Calculated properties

At the PBEsol level, monoclinic Ga3AsP2O12 [C2] (biaxially strained by +1.6% in the (001) plane) (remark: doubtful) shows a hole conductivity effective mass (directional harmonic mean) of 3.887 m_0. At the PBE level, CrTiCN [Cm] (+3.6% uniaxial strain along [010]) shows a unit-cell parameter a of 5.095 Å, a length of lattice vector b of 3.131 Å, a lattice constant c of 5.072 Å, a crystallographic density Dx of 5.505 g/cm^3, an average nearest-neighbor distance of 2.066 Å and a minimum first-shell distance around C of 2.039 Å.